Simulation summary

[r²SCAN with HSE06 band edges] B1 O9 Tb3 W1 [P63], Si_B center, in the growth that favours it most: formation energy ΔEf with the Fermi level at the center of the bandgap = 1.72 eV
[r2SCAN] V6O13 [Fmmm], (012) surface, ending in VO over O and VO: surface relaxation Δz of the outer V atoms (relative to the slab center, outward positive) = -0.15 Å, surface relaxation Δz of the outer O atoms (relative to the slab center, outward positive) = 0.11 Å